{"formula": "trigonal Y21Se12Cl2", "sg": "P-3", "case": "distant pair", "xc": "SevenNet-l3i5 (machine-learned potential)", "energy of the pair relative to the two isolated defects [eV]": -0.049}
{"formula": "rhombohedral Zn3Cu2Rh2", "sg": "R-3m", "case": "ruthenium substitutional on rhodium (RuRh), 25% Ru-doped", "xc": "DFT (LDA)", "electronic density of states near the Fermi level (within about 0.4 eV) [states/eV per atom]": 0.614}
{"formula": "orthorhombic SnPd2Ca", "sg": "Pmmn", "case": "neutral missing palladium atom (VPd), periodic cell with 32 atoms", "xc": "optB88-vdW", "electronic density of states near the Fermi level (within about 0.4 eV) [states/eV per atom]": 0.437}
{"formula": "rhombohedral Pt3Rh", "sg": "R-3m", "case": "(11-20) face, film thickness 12.4 Å", "xc": "hybrid DFT (HSE06)", "electronic density of states near the Fermi level (within about 0.2 eV) [states/eV per atom]": 1.041}
{"formula": "Mg6Ir2Rh", "sg": "P-3m1", "case": "(10-10) surface, 7.8 Å film", "xc": "hybrid DFT (HSE06)", "electronic density of states near the Fermi level (within about 0.2 eV) [states/eV per atom]": 0.255}
{"formula": "PdNi4Cu3", "sg": "P2/c", "xc": "DFT (r2SCAN)", "remark": "doubtful: the average over energy may be far from the value at the Fermi level itself, and can even change the other way", "spin polarisation near the Fermi level [%]": -62.63}
{"formula": "tetragonal Sn4AlCu3Ca2", "sg": "P-4m2", "xc": "vdW-DF-cx", "electronic density of states near the Fermi level (within about 0.4 eV) [states/eV per atom]": 0.276}
{"formula": "trigonal HgCdSeTe", "sg": "P3m1", "case": "neutral tellurium antisite on the cadmium site (TeCd) (next to 4 Se), periodic cell with 32 atoms", "xc": "DFT (r2SCAN)", "remark": "doubtful", "total spin moment m_s of the cell [Bohr magnetons]": 0.112, "largest single-site spin moment (m_max) [Bohr magnetons]": 0.036}
{"formula": "monoclinic Zn4Y2Mg", "sg": "C2/m", "xc": "r2SCAN+D3(BJ)-ATM", "volume [Å³ per atom]": 19.6}
{"formula": "monoclinic SnTi2ZrSe8", "sg": "C2/m", "case": "two-dimensional crystal, number of layers: 1", "xc": "rVV10", "WF [eV]": 5.73}
{"formula": "orthorhombic Tl2CaO4", "sg": "Cmcm", "case": "indium substitutional on thallium (InTl), substitution level 1/12", "xc": "DFT (r2SCAN)", "energy of substitution [eV]": -2.60}
{"formula": "triclinic Cd8PS5Te2", "sg": "P1", "case": "near configuration", "xc": "TM", "remark": "doubtful: it includes the strain energy of another functional's geometry", "energy of the pair relative to the two isolated defects [eV]": -0.239}
{"formula": "monoclinic AuFeSb4", "sg": "P2/m", "xc": "DFT (r2SCAN)", "a-axis length [angstrom]": 5.383, "b lattice parameter [angstrom]": 3.913, "c-axis length [angstrom]": 6.534, "crystallographic density D_x [g cm⁻³]": 8.928, "average nearest-neighbor distance ⟨d_NN⟩ [angstrom]": 2.540, "β angle of the conventional unit cell [deg]": 90.37}
{"formula": "cubic Zr3HfN", "sg": "Pm-3m", "case": "neutral missing zirconium atom (VZr), periodic cell with 40 atoms", "xc": "DFT (r2SCAN)", "average outward relaxation of the first-neighbor shell around the defect [angstrom]": 0.060, "maximum host-atom displacement [angstrom]": 0.060}
{"formula": "hexagonal Ti5Zr", "sg": "P-62m", "case": "(10-10) face, film thickness 17.7 Å", "xc": "DFT (r2SCAN)", "electronic density of states near the Fermi level (within about 0.2 eV) [states/eV per atom]": 1.115}
{"formula": "monoclinic Al5Ni4Co", "sg": "C2/m", "xc": "SCAN+rVV10", "electronic density of states near the Fermi level (within about 0.2 eV) [states/eV per atom]": 0.471}